According to DFT (PBE), the (010) surface of YSc2N3 [Immm] (9.4 Å film) has an average distance from each atom to its closest neighbor of 2.237 Å, a slab thickness between the outermost nuclei of 7.092 Å and a minimum atomic pair distance r_min of 2.197 Å.
At the DFT (PBE) level, the (001) surface plane of Sr₂CuO₃ [Immm] (film thickness 19.1 Å) shows an average distance from each atom to its closest neighbor of 2.158 Å, a slab thickness between the outermost nuclei of 16.64 Å and a minimum atomic pair distance r_min of 1.954 Å.
According to DFT (PBE), the (100) surface of SrAuSi3 [I4mm] (8.9 Å film) has an average distance from each atom to its closest neighbor of 2.616 Å, a slab thickness between the outermost nuclei of 6.877 Å and a minimum atomic pair distance r_min of 2.440 Å.
According to PBE+D3(BJ), a sheet of WMoS2Te2 [Pm] (1 layer) has an average distance from each atom to its closest neighbor of 2.529 Å, a vertical distance between the top and bottom atoms of 3.473 Å, a unit-cell parameter a of 3.186 Å and a unit cell dimension b of 6.220 Å.
According to DFT (PBE), the (100) surface of CaAg [Cmcm] (6.1 Å film) has an average distance from each atom to its closest neighbor of 3.011 Å, a slab thickness between the outermost nuclei of 4.106 Å and a minimum atomic pair distance r_min of 2.871 Å.
According to DFT (PBE), the (100) surface of Zr2Si3Ge [C2] (6.7 Å film) has an average distance from each atom to its closest neighbor of 2.634 Å, a slab thickness between the outermost nuclei of 4.682 Å and a minimum atomic pair distance r_min of 2.518 Å.
At the DFT (PBEsol) level, the (001) surface plane of B1 ScN (film thickness 11.2 Å) shows an average distance from each atom to its closest neighbor of 2.184 Å, a slab thickness between the outermost nuclei of 8.831 Å and a minimum atomic pair distance r_min of 2.163 Å.
According to r2SCAN meta-GGA, the (010) surface of CdBiS2Br [C2/m] (8.0 Å film) has an average distance from each atom to its closest neighbor of 2.610 Å, a slab thickness between the outermost nuclei of 6.628 Å and a minimum atomic pair distance r_min of 2.549 Å.
At the DFT (PBE) level, the (112̄0) surface plane of PbSiGe₂ [P3m1] (film thickness 10.6 Å) shows an average distance from each atom to its closest neighbor of 2.513 Å, a slab thickness between the outermost nuclei of 9.683 Å and a minimum atomic pair distance r_min of 2.335 Å.
At the DFT (PBE) level, the (100) surface plane of Ga₅As₃Sb₂ [C2] (film thickness 9.4 Å) shows an average distance from each atom to its closest neighbor of 2.559 Å and a minimum atomic pair distance r_min of 2.478 Å.
At the DFT (PBEsol) level, the (110) surface plane of CoPtNi [I4mm] (film thickness 3.7 Å) shows an average distance from each atom to its closest neighbor of 2.367 Å, a slab thickness between the outermost nuclei of 1.920 Å and a minimum atomic pair distance r_min of 2.302 Å.
According to DFT (PBEsol), a thin (110)-oriented layer of TiFe (thickness ~8 Å, Ru replacing the outermost Fe atoms) has an average distance from each atom to its closest neighbor of 2.524 Å, a vertical distance between the top and bottom atoms of 6.389 Å and a first-neighbor distance from a substitutional site to the film's host atoms of 2.520 Å.
At the DFT (PBEsol) level, the (112̄0) surface plane of TiNb₄AlC₂ [P6̄m2] (film thickness 6.1 Å) shows an average distance from each atom to its closest neighbor of 2.254 Å, a slab thickness between the outermost nuclei of 4.533 Å and a minimum atomic pair distance r_min of 2.043 Å.
At the DFT (PBEsol) level, the (100) surface plane of SrRu₂As₂ [I4/mmm] (film thickness 8.3 Å) shows an average distance from each atom to its closest neighbor of 2.555 Å, a slab thickness between the outermost nuclei of 6.485 Å and a minimum atomic pair distance r_min of 2.355 Å.
According to DFT (PBEsol), the (111) surface plane of vacancy-ordered double perovskite Rb₂WCl₆ (film thickness 11.4 Å) has an average distance from each atom to its closest neighbor of 2.595 Å, a slab thickness between the outermost nuclei of 8.441 Å and a minimum atomic pair distance r_min of 2.360 Å.
According to DFT (PBEsol), the (001) surface plane of CrSb₂ [Pnnm] (film thickness 6.3 Å) has an average distance from each atom to its closest neighbor of 2.624 Å, a slab thickness between the outermost nuclei of 5.071 Å and a minimum atomic pair distance r_min of 2.614 Å.
According to DFT (PBE), the (112̄0) surface plane of PbCdSSe [R3m] (film thickness 8.3 Å) has an average distance from each atom to its closest neighbor of 2.615 Å, a slab thickness between the outermost nuclei of 7.217 Å and a minimum atomic pair distance r_min of 2.525 Å.
At the DFT (PBEsol) level, the (010) surface plane of TaNbP₂ [Cm] (film thickness 6.6 Å) shows an average distance from each atom to its closest neighbor of 2.445 Å, a slab thickness between the outermost nuclei of 5.250 Å and a minimum atomic pair distance r_min of 2.384 Å.
According to DFT (PBEsol), the (10-10) surface of Sc2AlN3 [P-3m1] (8.0 Å film) has an average distance from each atom to its closest neighbor of 1.995 Å, a slab thickness between the outermost nuclei of 6.724 Å and a minimum atomic pair distance r_min of 1.881 Å.
According to PBE+D3(BJ), a nanosheet of MoReS₄ [Pm] (thickness 1 layer) has an average distance from each atom to its closest neighbor of 2.389 Å, a vertical distance between the top and bottom atoms of 3.305 Å, a unit-cell parameter a of 3.100 Å and a unit cell dimension b of 5.493 Å.
According to DFT (PBEsol), the (111) surface plane of RhAl₃ [Pm3̄m] (film thickness 11.1 Å) has an average distance from each atom to its closest neighbor of 2.625 Å, a slab thickness between the outermost nuclei of 9.120 Å and a minimum atomic pair distance r_min of 2.581 Å.
According to DFT (PBEsol), the (110) surface plane of CdSe [Fm3̄m] (film thickness 8.0 Å) has an average distance from each atom to its closest neighbor of 2.653 Å, a slab thickness between the outermost nuclei of 6.215 Å and a minimum atomic pair distance r_min of 2.645 Å.
According to DFT (PBE), the (110) surface plane of TiMoFe₂ [P4/mmm] (film thickness 6.3 Å) has an average distance from each atom to its closest neighbor of 2.501 Å, a slab thickness between the outermost nuclei of 4.389 Å and a minimum atomic pair distance r_min of 2.414 Å.
According to DFT (PBE), the (010) surface of HfTiSi2 [Pmc21] (15.4 Å film) has an average distance from each atom to its closest neighbor of 2.522 Å, a slab thickness between the outermost nuclei of 14.46 Å and a minimum atomic pair distance r_min of 2.388 Å.